Simulation summary

G0W0@ωB97X-D3(BJ)//ωB97X-D3(BJ) run on gaseous SiMe(OEt), name: ethoxo(methyl)silicon finished: ionisation energy of occupied level 1, counted from the highest, degenerate levels grouped = 8.5 eV, ionisation energy of occupied level 2, counted from the highest, degenerate levels grouped = 11.3 eV, ionisation energy of occupied level 3, counted from the highest, degenerate levels grouped = 11.8 eV, ionisation energy of occupied level 4, counted from the highest, degenerate levels grouped = 12.9 eV, ionisation energy of occupied level 5, counted from the highest, degenerate levels grouped = 13.6 eV, ionisation energy of occupied level 6, counted from the highest, degenerate levels grouped = 14.0 eV
G0W0@ωB97X-D3(BJ)//ωB97X-D3(BJ) run on gaseous CNMe, name: methyl isocyanide finished: ionisation energy of occupied level 1, counted from the highest, degenerate levels grouped = 11.7 eV, ionisation energy of occupied level 2, counted from the highest, degenerate levels grouped = 12.8 eV, ionisation energy of occupied level 3, counted from the highest, degenerate levels grouped = 16.7 eV, ionisation energy of occupied level 4, counted from the highest, degenerate levels grouped = 18.8 eV
G0W0@ωB97X-D3(BJ)//ωB97X-D3(BJ) run on gaseous GeMe3(dmp), name: (3-dimethylaminopropyl)trimethylgermane finished: ionisation energy of occupied level 1, counted from the highest, degenerate levels grouped = 8.5 eV, ionisation energy of occupied level 2, counted from the highest, degenerate levels grouped = 9.7 eV, ionisation energy of occupied level 3, counted from the highest, degenerate levels grouped = 10.2 eV, ionisation energy of occupied level 4, counted from the highest, degenerate levels grouped = 11.8 eV, ionisation energy of occupied level 5, counted from the highest, degenerate levels grouped = 12.3 eV, ionisation energy of occupied level 6, counted from the highest, degenerate levels grouped = 13.1 eV